TiSnS4 [C2/m] by r2SCAN+rVV10 (remark: doubtful: it includes the strain energy of another functional's geometry) → ΔH_f -1.00 eV per atom
InGa7Se8 [P1], neutral V_Ga (site 4 of 7), 32-atom supercell, elemental reference states by PBE+D3(BJ) (remark: doubtful) → defect formation enthalpy ΔH_f 2.27 eV
GeSi2N4 [Cc], neutral V_N (site 2 of 4), 28-atom supercell, elemental reference states by LAK (remark: doubtful: it includes the strain energy of another functional's geometry) → defect formation enthalpy ΔH_f 4.49 eV
rhombohedral lanthanum aluminate [R-3c], Cd_Al, substitution level 1/8 by SevenNet-0 (machine-learned potential) → substitutional energy 7.56 eV
CdIn2Se3S [P1] by DFT (PBEsol) → ΔH_f -0.55 eV per atom
Si3C [Imm2], (1 1 0)-oriented surface, film thickness 12.9 Å by DFT (LDA) → DOS within ~0.2 eV of E_F 0.161 states/eV per atom
Li4C2SO5 [C2] by DFT (PBEsol) (remark: doubtful) → average electron effective mass 1.82 m_0
Al3PAsSb [Cm], Ge_Sb, substitution level 1/6 by PET-MAD-S 1.6 (machine-learned potential) → substitutional energy 0.90 eV
HfTaNbC3 [I4mm] by DFT (PBE) → calculated electronic band gap 0.00 eV
Mn4Al11 [P-1] by RPBE → largest on-site spin moment 0.755 μB
Zr3TiO8 [C222] by rigid-ion Morse (force field) → Debye temperature derived from elastic moduli 546.6 K
K2Sn2AsSb [P3m1], (11-20)-oriented surface, film thickness 4.3 Å by PBE0@PBE → E_vac − E_VBM 3.80 eV